With r2SCAN+rVV10, we obtain for the reaction La-O-H* + HfCl4 → La-O-HfCl3* + HCl (next cycle's ligand exchange; following O-H* + LaCp3 → O-La(C5H5)2* + CpH and then O-La(C5H5)2* + H2O → O-La(C5H5)(OH)* + CpH and then O-La(C5H5)(OH)* + H2O → O-La(OH)2* + CpH; the grafted La is bonded to two O and two OH of the surface) on alpha-cristobalite SiO2 (101) surface, single silanol coverage 4.9 /nm² (1.63 nm² surface cell) (remark: this method missed its lab check on barriers; a higher saddle may lie on the way; a lower path may exist; other bonds change too; the reference surface relaxed to a lower form) a ΔE‡ (from the adsorbed state) of 1.99 eV, an E_TS − E(separated reactants) of -0.67 eV, an E_b,rev referenced to the adsorbed products of 0.01 eV and an overall energy barrier including desorption (largest rise from any state to a later one) of 2.40 eV.
With r2SCAN+rVV10, we obtain for the reaction H* + H* → H2(g) (recombinative desorption) at the two atoms of one dimer (Si-H and Si-H) on H/Si(001)-(2×1) (2.36 nm² surface cell) (remark: this method missed its lab check on barriers) a ΔE‡ of 2.69 eV and an E_b,rev referenced to the adsorbed products of 0.51 eV.
With optB88-vdW//r2SCAN+rVV10, we obtain for the reaction Ge-H* + SiHCl3 → Ge-SiHCl2* + HCl on 2×1 reconstruction of the Si0.5Ge0.5 (100) surface terminated with one hydrogen per dimerized atom (1.22 nm² supercell) (remark: r2SCAN+rVV10 missed its lab check on barriers; one random arrangement of the alloy; other bonds change too) a barrier height measured from the adsorbed state of 1.62 eV and an energy of the transition state with respect to the separated reactants of 1.19 eV.
Calculations on the reaction Si-N + H2S → Si-SH + H-N of one molecule with one Si-N bond in vitreous Si3N4 (one bond chosen as representative, 1.74 Å long, coordination 4 N at the attacked Si and 3 Si at the leaving N, angles to the bond at that N 109° and 130°) with r2SCAN+rVV10 (remark: barely checked against measurements; a learned potential made the glass; other bonds change too; probably about 0.2 eV too low, to judge by coupled cluster on molecules; includes the molecule's move from another atom, where it may react more easily; the attacked bond doesn't fully break) yield a reaction barrier measured from the molecule's most stable state beside the bond of 0.91 eV.
Calculations on the reaction O-H* + ZrCl4 → O-ZrCl3* + HCl (first ligand exchange) on amorphous HfO2 with 6.7 OH per nm² (1.19 nm² cell) with HSE06-D3(BJ)//r2SCAN+rVV10 (remark: r2SCAN+rVV10 missed its lab check on barriers; one patch of a glass that a learned potential made; the saddle may be that of another motion) yield a ΔE‡ (from the adsorbed state) of 1.26 eV, an E_TS − E(separated reactants) of -1.68 eV, an E_b,rev referenced to the adsorbed products of 0.01 eV and an overall energy barrier including desorption (largest rise from any state to a later one) of 1.29 eV.
With RPBE//r2SCAN+rVV10, we obtain for the reaction GeCl4(g) → GeCl3* + Cl* (dissociative adsorption) at two bonded surface atoms (bare Ge and bare Ge) on otherwise H-covered Ge(110) (1.36 nm² cell) (remark: r2SCAN+rVV10 missed its lab check on barriers) a ΔE‡ (from the adsorbed state) of 0.44 eV, an E_TS − E(separated reactants) of 0.69 eV, a reverse reaction barrier of 1.63 eV and a max(E_j − E_i) over all states i and later states j of the reaction path of 0.69 eV.